{"formula": "CuPdLu₂", "sg": "No. 26", "xc": "r²SCAN", "theoretical density [g/cm3]": 10.61, "average nearest-neighbor distance ⟨dNN⟩ [angstrom]": 2.795, "cell length a [angstrom]": 4.438, "unit-cell parameter b [angstrom]": 5.354, "c-axis length [angstrom]": 6.845, "average bond length from Pd to its 9 closest atoms [angstrom]": 2.861}